When a neutral N vacancy defect (VN) in N2 Nb1 Ta1 in No. 189 (36-atom cell) is calculated with DFT (PBEsol), the electronic DOS in a window of about ±0.4 eV centered on the Fermi energy is 0.228 states/eV per atom. When the (10$\bar{1}$0) surface of Al4 Fe7 Ga1 in No. 164 (3.5 Å film) is calculated with DFT (PBEsol), the electronic DOS in a window of about ±0.2 eV centered on the Fermi energy is 0.853 states/eV per atom, the electron spin polarization in an energy window around E$_F$ is -19.43 % and the maximum spin magnetic moment on a single atom is 2.490 μB. When a neutral interstitial B atom (B$_{i}$) in Al7 Ni1 Ti4 in No. 71 (36-atom cell, from the pure elements) is calculated with HSE06 hybrid DFT (remark: doubtful: it includes the strain energy of another functional's geometry), the E$_{form}$ is 0.49 eV. When a sheet of WSe2 is calculated with DFT-LDA, the E$_{vac}$ − E$_{VBM}$ is 5.41 eV.